First-principles data

Compound; System; Functional; Remark; log10[k_des(product) (s⁻¹)] at 250 °C
SiO2(101) (α-cristobalite, 4.9 single SiOH/nm²); "reaction O-H* + Ru(EtCp)2 → O-Ru(EtCp)* + EtCpH (Ru(EtCp)2 = bis(ethylcyclopentadienyl)ruthenium) at a full inhibitor layer of (dimethylamino)trimethylsilane (bound by SiMe3(NMe2) + H* → SiC3H9* + C2H7N; 2.5 per nm²), less one molecule per cell,, supercell area 1.63 nm², p_gas = 10 Pa"; transition-state theory on rev-vdW-DF2//r2SCAN+rVV10; "not checked against measurements; the separated products may be too high; with estimated vibrations"; 10.4